DFT results

LaRuSn3 (space group I4mm), Sn-site Sb (Sb(Sn)) (6-fold site), 1 of 15 replaced by r2SCAN => electronic density of states near the Fermi level (within about 0.4 eV) 0.410 states/eV per atom
C11b Cr2Al, Cr-site Mo (Mo(Cr)), doped with 5.56% molybdenum by HSE06 => electronic density of states near the Fermi level (within about 0.4 eV) 0.470 states/eV per atom
Ta2VMo3 (space group R-3m) by r2SCAN+SOC => electronic density of states near the Fermi level (within about 0.4 eV) 0.736 states/eV per atom, energy relative to the composition-weighted average of TaV2 and TaMo2 in their Fd-3m forms -63.41 meV per atom
CdMo11Ir4 (space group Immm), closely spaced impurity pair by HSEsol => electronic density of states near the Fermi level (within about 0.4 eV) 0.778 states/eV per atom
FeNbGe2 (space group P4/nmm), Nb-site Mo (Mo(Nb)), 1 of 8 replaced by PBEsol => electronic density of states near the Fermi level (within about 0.4 eV) 0.638 states/eV per atom, spin polarization near the Fermi level -32.11 %, total spin magnetic moment of the cell 20.79 μ_B, largest on-site spin moment 2.456 μ_B
CdMo23Ir8 (space group I-4m2) by LDA => electronic density of states near the Fermi level (within about 0.4 eV) 0.986 states/eV per atom
Ta2AlC MAX phase (space group P6_3/mmc) by revTPSS => electronic density of states near the Fermi level (within about 0.4 eV) 0.303 states/eV per atom
Ca2Pt3AlSi4 (space group C222), Pd substituting for Pt (4-fold site), 1 in 9 by HSE06 => electronic density of states near the Fermi level (within about 0.4 eV) 0.284 states/eV per atom
Sr3ScTi2O9 (space group P-3m1), O-site N (N(O)) (next to 2 Ti), 1 of 18 replaced by r2SCAN => electronic density of states near the Fermi level (within about 0.4 eV) 0.308 states/eV per atom
YScAgCu (space group P4mm) by HSE06 => electronic density of states near the Fermi level (within about 0.4 eV) 0.572 states/eV per atom
NbMo5 (space group C2/m), Ta substituting for Nb, 1 in 6 by r2SCAN => electronic density of states near the Fermi level (within about 0.4 eV) 0.540 states/eV per atom
ZrV3Mo2N6 (space group P3m1) by PBEsol => electronic density of states near the Fermi level (within about 0.4 eV) 0.498 states/eV per atom
Ir2CuZn5 (space group I4/mmm) by WC (remark: doubtful) => electronic density of states near the Fermi level (within about 0.4 eV) 0.349 states/eV per atom
La2RhAs2 (space group P6_3/mmc), Rh-site Co (Co(Rh)), 1 of 6 replaced by PBEsol => electronic density of states near the Fermi level (within about 0.4 eV) 0.614 states/eV per atom, spin polarization near the Fermi level -13.99 %, total spin magnetic moment of the cell 1.532 μ_B, largest on-site spin moment 1.007 μ_B
Ir3Pt (space group I4/mmm), neutral C in an interstitial position (C(i)), periodic cell with 32 atoms by HSE06 => electronic density of states near the Fermi level (within about 0.4 eV) 0.793 states/eV per atom
AuInSb (space group F-43m), neutral Sb vacancy defect (Vac(Sb)), periodic cell with 48 atoms by r2SCAN => electronic density of states near the Fermi level (within about 0.4 eV) 0.459 states/eV per atom
Sr2ScIr4Ge3 (space group P-4m2), Ge-site In (In(Ge)) (4-fold site), 1 of 12 replaced by SOGGA => electronic density of states near the Fermi level (within about 0.4 eV) 0.384 states/eV per atom
Hf2Zr2S5Te3 (space group P1), neutral Te vacancy defect (Vac(Te)) (site 3 of 3), periodic cell with 24 atoms by HSE06+D3(BJ) => electronic density of states near the Fermi level (within about 0.4 eV) 0.192 states/eV per atom
Mo5WSi2 (space group P-4m2) by MS2 => electronic density of states near the Fermi level (within about 0.4 eV) 0.462 states/eV per atom, energy relative to the composition-weighted average of Mo3Si and W3Si in their Pm-3n forms 2.028 meV per atom
Y3PtPd2Sn3 (space group P31m), neutral Pt-on-Pd antisite defect (Pt(Pd)), periodic cell with 27 atoms by vdW-DF2 => electronic density of states near the Fermi level (within about 0.4 eV) 0.392 states/eV per atom
Ba2Ti5O9 (space group P4/mmm), neutral H in an interstitial position (H(i)), periodic cell with 32 atoms by r2SCAN+D3(BJ)-ATM => electronic density of states near the Fermi level (within about 0.4 eV) 0.309 states/eV per atom
Ti3C2Si MAX phase, Ti-site La (La(Ti)) (6-fold site), doped with 16.7% lanthanum by PBEsol => electronic density of states near the Fermi level (within about 0.4 eV) 0.270 states/eV per atom
Cu4Al3 (space group R-3), neutral Al vacancy, 28-atom cell by HSE06 => electronic density of states near the Fermi level (within about 0.4 eV) 0.164 states/eV per atom
Ta2BSe2, Se-site Te (Te(Se)) in a sheet, 1 of 14 replaced by TASK => electronic density of states near the Fermi level (within about 0.4 eV) 0.284 states/eV per atom